Simulation summary

CaPd4Bi2 (space group P42/mnm), Hf on the Ca site, 1 out of 4 by r²SCAN+SOC => density of states within about 0.4 eV of the Fermi energy 0.489 states/eV per atom
NbAu2 (space group P6/mmm), Pb substituting for Nb, 1 in 9 by r²SCAN+rVV10 => density of states within about 0.4 eV of the Fermi energy 0.443 states/eV per atom